formula & symmetry & case & theory & remark & result \\
\hline
the gas-phase dissociation RhCp(PH3) → Rh(PH3) + Cp & - & - & PBE0-D3(BJ)//ωB97X-D3(BJ) & not checked against measurements; a ground state's spin is unsure & dissociation energy at 0 K 2.88 eV \\
GaAl7N8 & Cm & Si on N's site, an ordered alloy, on the 2a site with 3 Al + 1 Ga neighbours at a mean 1.91 Å & HSE & not checked against measurements & PL FWHM (300 K, electron capture, initial charge 0) 0.56 eV \\
reaction cyclo[C(CCH3)CCHCHCH]* → cyclo[CCCHCHCH]* + CH3C* on Si-terminated CoSi2(111) & - & - & RPBE//rev-vdW-DF2 & - & forward barrier Ea,fwd, referenced to the adsorbed reactant 1.23 eV \\
HfSiO4 (hafnium orthosilicate) & I41/amd, #141 & nitrogen–vacancy complex (N(O)–V(O)), charge +2, spin 1/2, about Cs symmetry, nucleus: Hf with 6 O at 2.04 to 2.32 Å and 1 N at 2.20 Å, 2.2 Å from the atom with the most spin & r2SCAN on HSE06 geometries & the isotropic part lacks core polarization & isotropic hyperfine coupling constant of ¹⁷⁷Hf -27.4 MHz; axial hyperfine constant b of hafnium-177 with A∥ = a + 2b -1.48 MHz \\
gas-phase reaction Co(vtms)(CO)2(NO) → Co(vtms)(CO)(NO) + CO & - & vtms: vinyltrimethylsilane & a collision-limit estimate on ωB97M-V//PBE0-D3(BJ) & not checked against measurements; the functionals disagree widely; spin-contaminated & log10 of an upper bound on the high-pressure rate constant in s⁻¹ at 200 °C 9.6; log10 of an upper bound on the high-pressure rate constant in s⁻¹ at 300 °C 11.1; log10 of an upper bound on the high-pressure rate constant in s⁻¹ at 400 °C 12.1 \\
reaction Ru(EtCp)2(g) + 1/2 Si2H6(g) → RuSi(s) + 2 cyclo[C(CHCH3)CHCHCHCH](g) + 5/2 H2(g) & - & - & ωB97M(2) with measured sublimation enthalpies and rev-vdW-DF2's formation energy of the solid & the same calculation in ωB97M-V missed its lab check & reaction enthalpy ΔH at T = 298 K 1.77 eV \\
Zn on the Al site at the Σ5 (210)[001] symmetric tilt grain boundary of L1_2 Al3Sc & - & 0.89 solute atoms per nm² & RPBE & not checked against measurements & segregation energy from the same sort of site in bulk Al3Sc (negative if bound) at the most stable site -0.23 eV \\
reaction Al(CH3CH(CH2)CH3)2(CH3CH(CH3)O)* → Al(CH3CH(CH2)CH3)2* + CH3CH(CH3)O* on Al-terminated Al3Ti(110) & - & - & r2SCAN+rVV10//rev-vdW-DF2 & the same calculation in rev-vdW-DF2 missed its lab check & forward barrier Ea,fwd, referenced to the adsorbed reactant 0.67 eV; apparent activation energy relative to the gas-phase reactant -1.41 eV \\
the gas-phase reaction MoO3 → MoO2 + O & - & - & ωB97M-V//PBE0-D3(BJ) & not checked against measurements & molar reaction enthalpy at 298 K 556.0 kJ/mol \\
a-InGaZnO4 (low density, 4.75 g/cc) & - & O atom (bonded to 1 In and 2 Ga; 2.89 Å from the defect) at an O vacancy holding two H (charge +2; as one H on metal and a hydroxyl; the missing O was bonded to 1 In, 1 Ga and 1 Zn; nearest metals Ga at 1.8 Å, In at 2.1 Å, Zn at 2.6 Å, Ga at 3.1 Å and Zn at 3.8 Å) & LAK on r2SCAN geometries & such values missed their lab check; a learned potential made the glass & oxygen-17 quadrupolar coupling C_Q 5.07 MHz \\
gaseous As(NMe2)3 & - & name: tris(dimethylamino)arsine & PBE0-D3(BJ)//ωB97X-D3(BJ) & not checked against measurements & vertical IP 7.29 eV; adiabatic IP 6.97 eV \\
(0001) surface of β-Si3N4 bearing 6.0 NH2 and 6.0 NH per square nanometer & - & band of the antisymmetric C-H stretch of CH3 bonded to Si (4 modes per cell) at the reacting site after the step N-H* + SiMe3Cl → N-SiMe2Cl* + CH4, 1.5 nm² cell & rev-vdW-DF2 & such values missed their lab check in r2SCAN+rVV10; the product may have lower forms & intensity-weighted mean harmonic frequency 3022 cm⁻¹ \\
PF3 adsorbed on Ir(111) & - & - & RPBE//rev-vdW-DF2 & the same calculation in rev-vdW-DF2 missed its lab check & surface binding energy of the adsorbate, Eb (negative if bound) -1.33 eV; formation energy taking HF(g), PH3(g) and H2(g) as reference states -2.35 eV \\
amorphous SiO2 with 4.1 OH/nm² & - & reaction MoF6 → MoF5* + F* at a full inhibitor layer of trimethoxy(propyl)silane (bound by Si(nPr)(OMe)3 + H* → SiC5H13O2* + CH4O; 2.8 per nm²), less one molecule per cell,, 1.45 nm² cell, gas at 10 Pa & transition-state theory on rev-vdW-DF2//r2SCAN+rVV10 & not checked against measurements; an unconfirmed saddle; one patch of a glass that a learned potential made; the slab has a lower form; with estimated vibrations & Ea(from adsorbed state, 400 °C) in the Arrhenius rate law 0.78 eV; log10[k(400 °C)/s⁻¹] for the adsorbed precursor state reacting 5.2; log10 of the gross forward rate per site in s⁻¹ at 400 °C, not corrected for the reverse reaction -3.7 \\
N on Se's site beside a vacancy of Se across the layer in free-standing monolayer 2H-WSe2 & - & - & rev-vdW-DF2 & not checked against measurements & E_f(q = 0), N2 gas and solid Se references 3.19 eV \\
Si–N bond cleavage in Si(CH3)(NH2)2-NHSiH3 (a cluster model of SiCN) by HF2⁻ in aqueous solution & - & 3 further explicit waters, etchant at 1 mol/L, an alternative to the lowest path found, associative path & PBE0-D3(BJ)/SMD//B3LYP-D4 & this method missed its lab check; ωB97M-V's Si-N barriers are far below those from measured etch rates & Δ‡G at 25 °C (greatest increase from the reactants or any preceding local minimum) 70.8 kJ/mol \\
alpha-aluminum oxide & - & chlorine–hydrogen complex (Cl(O)–H(i)), charge +2, C1 symmetry, local vibrational mode: the 3rd highest of 3, a bend or wag of H across its bond to O & r²SCAN & - & harmonic wavenumber 970 cm⁻¹; harmonic vibrational frequency with ¹⁸O substituted for ¹⁶O at an O site 0.99 Å from the defect H atom 966 cm⁻¹ \\
shorted capacitor of wurtzite Al0.67Sc0.33N (0001) on Ti-ended TiN(111) and under Ru(0001) & - & 8 cation planes thick, ordered alloy with zigzag chains of the rarer cation, rock-salt TiN and hcp Ru strained to fit the film, abrupt single-domain model, polarized toward the top interface & LDA on r2SCAN+rVV10 geometries & not checked against measurements; the bottom electrode is strained by up to 5.6% & electric field across the film thickness (negative when opposing the polarisation) 4.7 MV/cm \\
amorphous InZnO_x (In/Zn = 1/1) & - & In atom (bonded to 6 O; 3.42 Å from the defect) at an O vacancy (charge 0; the missing O was bonded to 2 In and 1 Zn; nearest metals Zn at 1.7 Å, In at 1.7 Å, In at 2.1 Å, In at 3.2 Å and In at 3.4 Å) & HSE06 on r2SCAN geometries & such values missed their lab check, which had only other elements; a learned potential made the glass & ¹¹⁵In nuclear quadrupole coupling constant (C_Q) 187 MHz \\
reaction Al(CH3)* + H* → Al* + CH4* on Al/Ni-terminated NiAl(110) & - & - & optB88-vdW//rev-vdW-DF2 & this method puts whole depositions too far uphill & reaction energy for separately adsorbed reactants and products 0.61 eV \\
electron-induced heterolytic cleavage CoOI → CoI⁺ + O⁻ in the gas phase & - & - & r2SCAN-D4//ωB97X-D3(BJ) & not checked against measurements; an electronic state is unsure & thermochemical threshold at 0 K 11.34 eV \\
AlMe3 adsorbed on AlN(0001), with NH2 on three in four of the top Al atoms and NH3 on the rest & - & coverage 1.00 per nm², intact & RPA@PBEsol//r2SCAN+rVV10 & not checked against measurements; the slab has an unscreened polarization field; counts from the monomer, though the vapour can be largely dimers & adsorption energy, negative when adsorption is favourable -0.89 eV \\
rutile TiO2 with 2 Al for Ti and 1 O vacancy in 16 formula units & - & lowest arrangement found, (001) film at +2% biaxial strain, space group Cm, the ideal rutile cell's axes a ≤ b & PBEsol on r2SCAN+rVV10 geometries & this method missed its lab check; the rutile cell can't hold a distortion that may lower it & electronic contribution to the permittivity along a 6.00; ε∞ (E ∥ b) 6.00; optical-frequency dielectric constant for E ∥ c 7.60 \\
a-In-Ga-Zn-O (In:Ga:Zn = 2:3:1) containing an O_i defect & - & at a site where it rests at charge 0 as a peroxide ion, with O bonded to Ga at 1.89 Å, In at 2.37 Å, and O bonded to Ga at 1.94 Å, In at 2.20 Å, Fermi level at the conduction band minimum, against ½O2 & HSE & a learned potential made the glass; not checked against measurements, and a related check on crystals missed; one site in one model & E_form, charge state 0 1.03 eV; E_form, charge state -2 -0.69 eV \\